DFT results

1. C2 Mo1 W1 (space group P-6m2, #187), (10-11) slab: r²SCAN surface energy σ 3.6 J/m^2
2. Br16 Ge5 Mn3 (space group Cm, #8), (20-1) slab: r²SCAN (remark: perhaps lowered by a distortion) surface energy σ 0.1 J/m^2
3. Ni5 Ru1 Sc6 (space group Cmmm, #65), (111) slab, spin polarisation off: r²SCAN surface energy σ 1.7 J/m^2
4. La11 O48 Sb1 Y12 (space group Cm, #8), (001) slab: r²SCAN surface energy σ 0.8 J/m^2
5. strontium metavanadate (space group Pnma, #62), (011) slab: r²SCAN surface energy σ 0.6 J/m^2
6. Ta3 W13 (space group Pm-3m, #221), (110) slab: r²SCAN surface energy σ 3.4 J/m^2
7. Ag1 Ge1 Yb1 (space group P-62m, #189), (10-11) slab: r²SCAN surface energy σ 1.2 J/m^2
8. Cu2 Sc5 (space group I4/mmm, #139), (110) slab: r²SCAN surface energy σ 1.2 J/m^2
9. NaGaSiO4 (space group Pna21), (010) surface: r²SCAN surface energy σ 1.2 J/m^2
10. LaCu3Fe4O12 (space group Im-3), (310) surface: r²SCAN surface energy σ 1.3 J/m^2
11. Ga4 O7 Sr1 (space group C2/c, #15), (100) slab: r2SCAN+rVV10 surface energy σ 1.5 J/m^2
12. Au13 Pt2 (space group P-1, #2), (03-1) slab: r²SCAN surface energy σ 1.0 J/m^2
13. B1 Co2 Fe1 (space group Pnma, #62), (210) slab: r²SCAN surface energy σ 2.7 J/m^2
14. Bi1 K1 P2 S6 (space group P21, #4), (001) slab: r²SCAN surface energy σ 0.2 J/m^2
15. NbIr (space group P4/mmm), (201) surface: r2SCAN+rVV10 surface energy σ 3.1 J/m^2
16. Co9 Hf2 Tb1 (space group R-3m, #166), (02-21) slab: r²SCAN surface energy σ 2.2 J/m^2
17. Ir3 Se8 (space group R-3, #148), (10-11) slab: r2SCAN+rVV10 surface energy σ 1.0 J/m^2
18. Hf11N12 (space group P-1), (2-30) surface: GGA-PBEsol surface energy σ 1.7 J/m^2
19. N2 Ti4 Zn1 (space group P63/mmc, #194), (10-10) slab: r²SCAN surface energy σ 1.9 J/m^2
20. As2 Ca2 Cd1 (space group Cmc21, #36), (001) slab: r2SCAN+rVV10 (remark: may be polar) surface energy σ 0.9 J/m^2
21. Ba3 Pt8 Tl1 (space group R3m, #160), (0001) slab: GGA-PBEsol surface energy σ 1.1 J/m^2
22. Cr1 O4 Ra1 (space group I41/a, #88), (213) slab, spin polarisation off: r²SCAN surface energy σ 0.4 J/m^2
23. Nb3 O12 Ta2 (space group Pbcn, #60), (011) slab: r²SCAN (remark: perhaps lowered by a distortion) surface energy σ 0.7 J/m^2
24. Ca2 Ga1 Ni1 (space group R3m, #160), (0001) slab, spin polarisation off: r²SCAN surface energy σ 0.3 J/m^2